Computed values

[r2SCAN] amorphous In-Ga-Zn-O (In:Ga:Zn = 2:1:2), H atom (neighbours Ga at 1.69 Å (which has 4 O), Zn at 1.69 Å (4 O); nearest O at 2.53 and 2.72 Å) at an O vacancy holding two H (charge 0; as two H on metals; the missing O was bonded to 2 In, 1 Ga and 1 Zn; nearest metals Zn at 1.9 Å, In at 2.2 Å, Ga at 2.3 Å, In at 2.6 Å and Zn at 3.1 Å) (remark: such values missed their lab check, which had only other elements; a learned potential made the glass; includes a lasting rearrangement of the glass): NQCC C_Q for ²H = 0.081 MHz, electric field gradient asymmetry parameter = 0.14
[HSE06 on r2SCAN geometries] InGaZnO4 (amorphous), H atom (neighbours In at 1.72 Å (which has 4 O), Zn at 1.84 Å (5 O); nearest O at 2.50 and 2.63 Å; H at 2.21 Å) at an O vacancy holding two H (charge 0; as two H on metals; the missing O was bonded to 1 In and 2 Ga; nearest metals Ga at 2.0 Å, Ga at 2.0 Å, In at 2.4 Å, Zn at 2.9 Å and Zn at 3.0 Å) (remark: such values missed their lab check, which had only other elements; a learned potential made the glass): NQCC C_Q for ²H = 0.087 MHz, electric field gradient asymmetry parameter = 0.10
[HSE06 on r2SCAN geometries] amorphous In-Ga-Zn oxide (In:Ga:Zn = 4:2:3), H atom (of a hydroxyl; nearest O at 0.971 and 2.50 Å; its O has Zn at 1.94 Å (which has 4 O), In at 2.15 Å (5 O)) at an O vacancy holding two H (charge +2; as one H on metal and a hydroxyl; the missing O was bonded to 1 In, 1 Ga and 2 Zn; nearest metals Ga at 1.8 Å, Zn at 2.1 Å, In at 2.5 Å, Zn at 2.9 Å and Zn at 3.5 Å) (remark: such values missed their lab check, which had only other elements; a learned potential made the glass): NQCC C_Q for ²H = 0.292 MHz, electric field gradient asymmetry parameter = 0.04
[HSE06 on r2SCAN geometries] amorphous In-Ga-Zn-O (In:Ga:Zn = 1:1:4), H atom (of a hydroxyl; nearest O at 1.002 and 1.64 Å; its O has Zn at 2.00 Å (which has 4 O), Zn at 2.03 Å (4 O), Zn at 2.08 Å (6 O)) at interstitial H (charge +1; as a hydroxyl; nearest metals Zn at 2.4 Å, Zn at 2.4 Å, Zn at 2.5 Å, Zn at 2.7 Å and Zn at 2.8 Å) (remark: such values missed their lab check, which had only other elements; a learned potential made the glass): NQCC C_Q for ²H = 0.189 MHz, electric field gradient asymmetry parameter = 0.01
[LAK on r2SCAN geometries] amorphous In-Ga-Zn-O (In:Ga:Zn = 2:2:1), H atom (of a hydroxyl; nearest O at 0.975 and 2.08 Å; its O has Zn at 2.00 Å (which has 4 O), Ga at 2.01 Å (6 O), In at 2.31 Å (6 O)) at interstitial H (charge -1; as a hydroxyl; nearest metals Ga at 2.4 Å, In at 2.4 Å, Zn at 2.5 Å, Zn at 2.7 Å and In at 3.1 Å) (remark: such values missed their lab check, which had only other elements; a learned potential made the glass; metals trap two of the electrons, and in HSE06 such forms are almost never as stable as charge +1; includes a lasting rearrangement of the glass): NQCC C_Q for ²H = 0.262 MHz, electric field gradient asymmetry parameter = 0.02
[r2SCAN] amorphous In-Ga-Zn-O (In:Ga:Zn = 1:3:6), H atom (neighbours Ga at 1.73 Å (which has 3 O), Zn at 1.85 Å (3 O), Zn at 2.15 Å (3 O); nearest O at 2.68 and 2.75 Å) at an O vacancy holding two H (charge +2; as one H on metal and a hydroxyl; the missing O was bonded to 1 In, 1 Ga and 2 Zn; nearest metals Ga at 1.9 Å, Zn at 2.0 Å, Zn at 2.2 Å, In at 3.1 Å and Ga at 3.5 Å) (remark: such values missed their lab check, which had only other elements; a learned potential made the glass; the sign means little, as η is near 1): NQCC C_Q for ²H = 0.037 MHz, electric field gradient asymmetry parameter = 0.86
[r2SCAN] amorphous In-Ga-Zn oxide (In:Ga:Zn = 1:3:2), H atom (neighbours Ga at 1.59 Å (which has 3 O); nearest O at 2.75 and 2.82 Å) at an O vacancy holding two H (charge +2; as one H on metal and a hydroxyl; the missing O was bonded to 1 Ga and 3 Zn; nearest metals Ga at 1.7 Å, Zn at 2.1 Å, Zn at 2.2 Å, Zn at 2.7 Å and Ga at 3.0 Å) (remark: such values missed their lab check, which had only other elements; a learned potential made the glass; includes a lasting rearrangement of the glass): NQCC C_Q for ²H = 0.067 MHz, electric field gradient asymmetry parameter = 0.09
[HSE06 on r2SCAN geometries] amorphous In-Ga-Zn-O (In:Ga:Zn = 1:2:1), H atom (neighbours Ga at 1.66 Å (which has 4 O), Ga at 1.75 Å (4 O); nearest O at 2.35 and 2.40 Å) at an O vacancy holding one H (charge -1; as H on metal; the missing O was bonded to 1 In, 2 Ga and 1 Zn; nearest metals Ga at 1.8 Å, In at 2.0 Å, In at 2.2 Å, Zn at 2.5 Å and In at 3.2 Å) (remark: such values missed their lab check, which had only other elements; a learned potential made the glass; the structure isn't a minimum in HSE06; metals trap two of the electrons, and in HSE06 such forms are almost never as stable as charge +1): NQCC C_Q for ²H = 0.092 MHz, electric field gradient asymmetry parameter = 0.12
[LAK on r2SCAN geometries] amorphous In-Ga-Zn-O (In:Ga:Zn = 5:1:6), H atom (of a hydroxyl; nearest O at 0.991 and 1.71 Å; its O has Zn at 1.94 Å (which has 4 O), Zn at 2.22 Å (5 O), In at 2.26 Å (6 O)) at interstitial H (charge +1; as a hydroxyl; nearest metals Zn at 2.2 Å, Zn at 2.3 Å, Zn at 2.4 Å, In at 2.8 Å and In at 2.9 Å) (remark: such values missed their lab check, which had only other elements; a learned potential made the glass): NQCC C_Q for ²H = 0.209 MHz, electric field gradient asymmetry parameter = 0.07
[HSE06 on r2SCAN geometries] amorphous In-Ga-Zn oxide (In:Ga:Zn = 5:1:3), H atom (neighbours In at 1.88 Å (which has 5 O), In at 2.06 Å (6 O); nearest O at 2.44 and 2.46 Å) at interstitial H (charge -1; as H on metal; nearest metals In at 1.9 Å, In at 2.1 Å, Ga at 2.2 Å, Zn at 3.0 Å and Zn at 3.1 Å) (remark: such values missed their lab check, which had only other elements; a learned potential made the glass; usually not the lowest form at this charge): NQCC C_Q for ²H = 0.031 MHz, electric field gradient asymmetry parameter = 0.50
[LAK on r2SCAN geometries] amorphous In-Ga-Zn-O (In:Ga:Zn = 4:1:1), H atom (neighbours In at 2.09 Å (which has 5 O), In at 2.18 Å (5 O), In at 2.18 Å (5 O); nearest O at 2.39 and 2.59 Å) at an O vacancy holding two H (charge 0; as two H on metals; the missing O was bonded to 3 In and 1 Ga; nearest metals In at 2.2 Å, In at 2.2 Å, In at 2.2 Å, Ga at 2.3 Å and In at 3.1 Å) (remark: such values missed their lab check, which had only other elements; a learned potential made the glass): NQCC C_Q for ²H = -0.017 MHz, electric field gradient asymmetry parameter = 0.76
[LAK on r2SCAN geometries] amorphous ternary oxide containing gallium and zinc in a mole ratio of 2 to 1, H atom (of a hydroxyl; nearest O at 0.984 and 1.91 Å; its O has Ga at 1.85 Å (which has 4 O), Ga at 1.97 Å (4 O)) at interstitial H (charge -1; as a hydroxyl; nearest metals Ga at 2.5 Å, Ga at 2.5 Å, Zn at 2.9 Å, Ga at 3.0 Å and Ga at 3.2 Å) (remark: such values missed their lab check, which had only other elements; a learned potential made the glass; metals trap two of the electrons, and in HSE06 such forms are almost never as stable as charge +1; includes a lasting rearrangement of the glass): NQCC C_Q for ²H = 0.235 MHz, electric field gradient asymmetry parameter = 0.09